Simulation summary

Formula & Symmetry & lab value & Theory & Remark & Formation energy from the elements [eV atom⁻¹] \\
\hline
rhombohedral Rh$_{4}$Bi$_{4}$Se$_{3}$S & R3, rhombohedral & - & r²SCAN & - & -0.48 \\
rhombohedral RbBrCl$_{2}$ & R$\bar{3}$m, rhombohedral & RbBrCl2 (phase not stated): formation enthalpy -116.2 kcal/mol (298 K) & GGA-PBEsol & - & -1.15 \\
V2Pt3Zn & P4/mmm & - & PBEsol+SOC & doubtful: it includes the strain energy of another functional's geometry & -0.56 \\
tetragonal silver copper indium telluride (AgCuIn$_{2}$Te$_{4}$) & I$\bar{4}$2m, tetragonal & - & TM & - & -0.17 \\
trigonal silver rhodium sulfide (AgRhS$_{2}$) & P$\bar{3}$m1, trigonal & - & PET-OMAD-S (machine-learned potential) & - & -0.31 \\
tetragonal In$_{2}$GeS & I$\bar{4}$2d, tetragonal & - & DFT-LDA & - & -0.25 \\
tetragonal calcium gold silicide (CaAu$_{2}$Si$_{2}$) & I4/mmm, tetragonal & - & r²SCAN & - & -0.51 \\
tetragonal Ba$_{2}$CuO$_{2}$F$_{2}$ & I4/mmm, tetragonal & - & HSE & - & -2.63 \\
SnGe5Pb2 & R3m & - & r2SCAN+SOC & - & 0.20 \\
trigonal Ta$_{3}$MoSi$_{2}$C$_{2}$ & P3m1, trigonal & - & HSE & - & -0.52 \\
hexagonal Sr-Au-Ag compound SrAu$_{3}$Ag$_{2}$ & P6/mmm, hexagonal & - & GGA-PBEsol & - & -0.35 \\
orthorhombic SrCaMgPAs & Cmc2$_{1}$, orthorhombic & - & HSE & - & -1.21 \\
tetragonal Rh-Ir-Al compound RhIr$_{4}$Al$_{5}$ & P4/mmm, tetragonal & - & DFT-LDA & doubtful: it includes the strain energy of another functional's geometry & -0.95 \\
tetragonal Hf-Ti-W-Sn compound HfTiWSn & P4mm, tetragonal & - & r2SCAN+SOC & - & -0.20 \\
rhombohedral ZnIn$_{4}$P$_{4}$S & R3m, rhombohedral & - & HSE & - & -0.43 \\
tetragonal Rh$_{2}$Ni$_{2}$AsP & P4mm, tetragonal & - & HSE & doubtful: it includes the strain energy of another functional's geometry & -0.71 \\
hexagonal sodium gallium silicide (NaGaSi) & P6$_{3}$/mmc, hexagonal & - & rSCAN & - & -0.11 \\
orthorhombic ordered Ge$_{0.5}$Si$_{4.5}$C & Pmm2, orthorhombic & - & MS0 & doubtful: it includes the strain energy of another functional's geometry & 0.24 \\
monoclinic RbCsAg$_{3}$AuAs$_{2}$ & Cm, monoclinic & - & HSE & - & -0.26 \\
tetragonal Ti-Ta-Al compound TiTa$_{2}$Al$_{2}$ & P4/mbm, tetragonal & - & MACE-MPA-0 (machine-learned potential) & - & -0.17 \\
monoclinic Li$_{2}$YScSeS$_{3}$ & Pm, monoclinic & - & GGA-PBEsol & - & -1.82 \\
orthorhombic yttrium lutetium cobalt carbide (YLuCo$_{2}$C$_{2}$) & Fmmm, orthorhombic & - & r²SCAN & - & -0.41 \\
LiAs3O8 & C2/m & - & SevenNet-0 (machine-learned potential) & - & -1.26 \\
tetragonal magnesium copper silicide (Mg$_{2}$CuSi$_{2}$) & P4/mbm, tetragonal & - & PET-OMAD-S (machine-learned potential) & - & -0.11 \\